DFT results

r²SCANh gives NaMg6GaO8 (Fm-3m) a cell volume per atom of 9 Å^3/atom. DFT-r2SCAN predicts that rhombohedral V2NH (R-3m, no. 166) has a shear modulus G of 141 GPa and an elastic modulus of 361 GPa. r²SCAN+DMFT at 600 K with no U on the anions gives orthorhombic Cr3BO6 (Pnma, no. 62) a threshold energy hν for an absorption coefficient of 5 per μm (insulator, DMFT) of 2.2 eV, a solar absorptance αs of the 200 nm insulating film (DMFT) of 30 %, an optical absorption coefficient α at λ = 633 nm (DMFT) of 2.7 per μm, a DMFT reflectance at 633 nm of 19 % and a PM-state gap in the DMFT optical-response calculation of 1.9 eV. DFT-HSE06 predicts that BaSrGe (Pnma) (temperature: 300) has a four-phonon scattering fraction for heat-carrying phonons at 300 K (BTE, HSE06) of 12.7 % and a Λ50 at 300 K (phonon BTE, HSE06) of 7.8 nm. DFT-r2SCAN gives hexagonal KCu3Au2 (P6/mmm, no. 191) a mass density of 9.60 g/cm3, a formation energy with respect to competing phases of 130 meV per atom, a cohesive energy of 3.27 eV/atom and a density of states at the Fermi level of 0.24 per eV per atom. first-order quasi-harmonic phonons in HSE06 (with r²SCAN's k-mesh correction) gives orthorhombic InAl4N5 (Cmc2_1, no. 36) a HSE06 volume at 300 K including vibrational effects of 11.32 Å^3/atom and a fraction of the positive expansion contribution compensated by NTE modes (mode Grüneisen parameter γi < 0) at 300 K, calculated with HSE06 of 1 %. PBE0 predicts that PbZrO3 (Pbam) has a theoretical minimum direct band gap of 4.59 eV, a mass density of 8.03 g/cm3 and a formation energy with respect to competing phases of 43 meV per atom. In the lab, it shows a density of 8.3 g/cm³. DFT-r2SCAN gives HfW2N4 (Pbcn) a magnetic moment per atom of 0.0 μB per atom. DFT-HSE06 predicts that orthorhombic Ca2SnO4 (Pbam, no. 55) has a magnetic moment per atom of 0.0 μB per atom. an optimally tuned hybrid (PBE-based, with a spin-orbit correction) gives tetragonal Cu2MgSnS4 (I-42m, no. 121) a theoretical band gap indirectness (E_dir − Eg) from the optimally tuned hybrid of 0.00 eV. ensemble Monte Carlo (on r²SCAN's valleys corrected by HSE06) gives monoclinic Ge3SiO8 (P2_1/c, no. 14) (bands: hse06, direction: fastest, kelvin: 300, field: 300, length: 50) an electron vd,max of 2.70 10⁷ cm/s, a field strength at which the electron drift velocity rises to 90% of its maximum of 450 kV/cm, an electron drift velocity at 300 kV/cm of 2.08 10⁷ cm/s, an average carrier energy for electrons under a 300 kV/cm applied field of 0.107 eV, a transient electron drift velocity averaged over the initial 50 nm at 300 kV/cm of 2.02 10⁷ cm/s and an electron mobility parallel to the electric field (Monte Carlo) of 410 cm²/(V s). r²SCANh predicts that orthorhombic RbHf6(CN2)2F21 (Fmm2, no. 42) has an ε∞ of 2.16, a wavenumber of the lowest optical phonon at the Γ point of 8 cm⁻¹ and a frequency of the highest optical mode at the Γ point (LO–TO splitting included) of 2351 cm⁻¹. derived from a symmetry test for piezoelectricity predicts that monoclinic LiVO3 has a sensor FOM (clamped thin film) of 0.0 GV/m. DFT-r2SCAN gives orthorhombic Ti4N3 (Cmmm, no. 65) a mass density of 5.17 g/cm3, a formation energy with respect to competing phases of 14 meV per atom, a cohesive energy of 6.48 eV/atom and a density of states at the Fermi level of 0.52 per eV per atom. DFT-r2SCAN predicts that orthorhombic Al2SiSeS4 (Imm2, no. 44) has a bulk modulus B0 of 37 GPa. DFT-PBEsol predicts that A15 Ta3Sb has a formation energy from the elements of -0.2 eV/atom. DFT-r2SCAN gives rutile MnF2 (P4_2/mnm, no. 136) a bulk modulus B0 of 97 GPa. In experiments on MnF2 (P42/mnm), the bulk modulus is 86 GPa. DFT-r2SCAN predicts that the (101) surface of RbKNaAlH2F4 (P42/mmc) has a surface formation energy of 0.5 J m-2. DFT-r2SCAN gives monoclinic PtHfO4 (P2/c, no. 13) a shear modulus G of 84 GPa and an elastic modulus of 223 GPa. DFT-r2SCAN gives cubic Ho2ReH6 (Fm-3m, no. 225) a mass density of 9.72 g/cm3 and a density of states at the Fermi level of 0.49 per eV per atom. r²SCAN, from the Fermi surface predicts that hexagonal Y2ZrB6 (P6/mmm, no. 191) has an average plasma frequency ωp of 4.90 eV. r²SCAN+rVV10, for its lowest face predicts that orthorhombic KTe2 (Pmma, no. 51) has an E_surf of 0.27 J m-2 and an ionisation potential (IP) of the facet of 4.22 eV. DD-r²SCANH with spin-orbit coupling gives monoclinic GeSi11C12 (Pm, no. 6) a theoretical band gap Eg of 3.5 eV. DFT-r2SCAN gives monoclinic CuAgP4 (P2_1/c, no. 14) a cell volume per atom of 17 Å^3/atom.